TASK predicts that N on Si's site near the interface of nitrided SiO2 on 4H-SiC(11-20) (2.3 Å into the 4H-SiC from interface 1) (remark: one site in one model; includes a wider rearrangement of the stack; the same calculation in HSE06 missed its lab check) has a transition level above valence band of 4H-SiC (+1/0) of 1.55 eV.